Crystal, Space group, expt., Functional, Remark, Formation energy per atom [eV per atom]
In4GaBi5, "R3m, no. 160", -, LDA, doubtful: it includes the strain energy of another functional's geometry, 0.09
Gd4NSe3Cl3, "P6_3mc, no. 186", -, PBE+U, -, -2.31
Ag3CuCl2Br2, "R-3m, no. 166", -, r2SCAN+D3(BJ), doubtful: it includes the strain energy of another functional's geometry, -0.52
rock-salt HfN, -, "formation enthalpy -88.2 kcal/mol (B1, 298 K)", PET-OMAD-S (machine-learned potential), -, -1.94